r²SCAN+D3(BJ)+SOC run on V2MoAu (P4/mmm), (110) surface, 8.8 Å film finished: specific surface energy = 2.65 J m⁻²
DFT (PBEsol) run on Zr3O2, (10-11) film, about 12 Å thick, with Sn for the outermost Zr finished: mean nearest-neighbour (NN) spacing = 2.177 Å, vertical distance between the top and bottom atoms = 10.77 Å, separation between a replacement atom and the closest atom in the rest of the thin film = 2.295 Å
DFT (PBEsol) run on Ga4ScTi2 (I4/mmm), neutral Sc antisite on the Ga site (Sc_Ga), simulation box of 28 atoms finished: D(E) averaged from about 0.4 eV below to about 0.4 eV above EF = 0.829 states/eV per atom
DFT-LDA run on δ-Al3Ni2 finished: D(E) averaged from about 0.4 eV below to about 0.4 eV above EF = 0.283 states/eV per atom
r2SCAN meta-GGA run on AuCuO2 (I4122), Cd-on-Au substitution (Cd_Au), site fraction 1/8 finished: substitution energy E_sub = -2.05 eV
HISS run on AuSn2 (C2/c), (001) surface plane, 4.3 Å slab finished: workfunction = 4.28 eV
DFT (PBEsol) run on ordered Mg0.5Zn0.5Sc (Fm-3m), Li-on-Zn substitution (Li_Zn), site fraction 1/8 finished: D(E) averaged from about 0.4 eV below to about 0.4 eV above EF = 1.001 states/eV per atom
HSE06 hybrid DFT run on GaInSe3 (Cc), (010) surface plane, 17.9 Å slab finished: theoretical VBM–CBM gap = 1.97 eV